Calculated properties

Fr6I2Cl3 (space group C2/m); r2SCAN+rVV10; volume per atom: 55.2 Å³ per atom
ScZrZn (space group Cmcm, #63); DFT (r2SCAN); volume per atom: 20.4 Å³ per atom
AuZn₁₁In (space group C2/m, #12); DFT (r2SCAN); volume per atom: 16.0 Å³ per atom
Y₃VCo₈ (space group R3m, #160); DFT (r2SCAN); volume per atom: 15.0 Å³ per atom
Mg₂CoGe (space group P6₃/mmc, #194); DFT (r2SCAN); volume per atom: 16.2 Å³ per atom
K3NpPu3Te8 (space group R-3m); r2SCAN+rVV10; volume per atom: 38.6 Å³ per atom
CsBiIn₂I₆ (space group R3, #146); r2SCAN+rVV10; volume per atom: 47.1 Å³ per atom
ScZr₂Cu₄Si₄ (space group Immm, #71); DFT (r2SCAN); volume per atom: 14.9 Å³ per atom
K6IBr5 (space group C2/m); r2SCAN+rVV10; volume per atom: 36.3 Å³ per atom
Sr₂ScSbO₆ (space group I4/m, #87); DFT (r2SCAN); volume per atom: 13.0 Å³ per atom
HfZrZn2Al (space group Amm2); DFT (r2SCAN); volume per atom: 17.5 Å³ per atom
PdAuSnSb (space group P3m1); DFT (r2SCAN); volume per atom: 21.8 Å³ per atom